crystal	functional	average DOS within approximately ±0.4 eV of the Fermi level [states/eV per atom]
CaF2-type cobalt disilicide	revTPSS	0.318